DFT results

[LDA] SnSi4C3Ge2 in P3m1, #156, neutral Ge vacancy (V_Ge) (3-fold site), 30-atom supercell, referenced to the pure elements (remark: doubtful: it includes the strain energy of another functional's geometry): E_f = -0.43 eV
[PBEsol] Li3Mg3Hg2 in P-6m2, #187, neutral antisite Mg on the Li sublattice (Mg_Li), 24-atom supercell, referenced to the pure elements: E_f = 0.10 eV
[SevenNet-l3i5 (machine-learned potential)] PdSeS in P21/c, #14, neutral antisite Pd on the Se sublattice (Pd_Se), 24-atom supercell, referenced to the pure elements (remark: doubtful: it includes the strain energy of another functional's geometry): E_f = 0.66 eV
[PBEsol] Ge2Si5 in P1, #1, neutral antisite Ge on the Si sublattice (Ge_Si) (site 9 of 10), 28-atom simulation cell, Si-rich chemical potentials: E_f = -0.03 eV
[rSCAN] ordered W0.5Mo0.5S0.25Se1.75 in P3m1, #156, neutral antisite W on the Mo sublattice (W_Mo) (site 2 of 2), 36-atom supercell, referenced to the pure elements (remark: doubtful: it includes the strain energy of another functional's geometry): E_f = 0.41 eV
[r2SCAN+D4] Sb2S3 in R-3m, #166, neutral S vacancy (V_S) (3-fold site), in-plane strain: -0.5% biaxial, plane: (0001), cell size: 35 atoms, μ_Sb at the Sb-rich limit (remark: doubtful: it includes the strain energy of another functional's geometry): E_f = 0.92 eV
[SevenNet-0 (machine-learned potential)] Nb in Im-3m, #229, neutral H interstitial (H_i), 32-atom supercell, referenced to the pure elements: E_f = -0.22 eV
[PBE] antifluorite Na2O, neutral Cu interstitial (Cu_i), 48-atom simulation cell, O-rich chemical potentials: E_f = 3.07 eV